We ran optB88-vdW on ordered Ta0.5Nb0.5P in Imm2 (Imm2-ordered, unlike-pair fraction 50%) (remark: doubtful: it includes the strain energy of another functional's geometry) and found that its energy measured from that of the Imm2 ordering with an unlike-pair fraction of 33% is -0.452 meV/atom.